First-principles data

| compound | space group | functional | remark | static k value |
|---|---|---|---|---|
| CuAlSTe | No. 24 | DFT (PBEsol) | doubtful | 11 |